First-principles data

[PET-OMat-S+D3(BJ) (machine-learned potential)] Hf5GeN8 in R-3m, No. 166: K0 = 210 GPa
[r²SCAN] CoCuInSb in Pmn21, No. 31, Mg substituting for In, substituted fraction x = 1/8: electronic DOS in a window of about ±0.4 eV centered on the Fermi energy = 0.559 states/eV per atom
[r²SCAN] HfSTe in P63mc, No. 186, atomically thin sheet, layer count 2 (remark: doubtful): ionization energy = 5.5 eV
[HSE06@PBE] GeO2 in C2221: calculated Eg (direct) = 5.361 eV; vs measured: GeO2 (rutile, P42/mnm): optical gap = 5.35 eV (direct-allowed transition)
[GGA-PBE] ordered Ta0.5Nb0.5SSe in C2/m, No. 12, atomically thin sheet, layer count 2: electronic DOS in a window of about ±0.2 eV centered on the Fermi energy = 0.512 states/eV per atom
[PBE0@PBE] zincite (ZnO), (10-10) facet, 5.7 Å slab: calculated Eg (direct) = 3.722 eV; vs measured: bulk ZnO (P63mc): band gap = 3.2 eV (300 K)
[GGA-PBEsol] Hf4TiN5 in I4/mmm, (110) surface, 4.5 Å film: workfunction = 2.8 eV
[vdW-DF-C09] Cd2Zn2S3Se in P3m1, neutral Cd vacancy (site 1 of 2), 32-atom cell, from the pure elements (remark: doubtful: it includes the strain energy of another functional's geometry): defect formation enthalpy ΔHf = 3.7 eV